reaction Ta(NH3)(Cp)* → Ta(Cp)* + NH3* on N-terminated ε-TaN(10-11)
functional: rev-vdW-DF2
remark: the barrier may be far too high, as the path may not begin at the reactant's lowest pose
TS Ta···N distance (bond cleavage): 2.98 angstrom
magnitude of the imaginary frequency at the transition state in the rigid-slab approximation: 80 cm^-1
Q$_{ads}$^TS (Bader, net): 0.73 e
ZPVE correction to the forward barrier height: 0.05 eV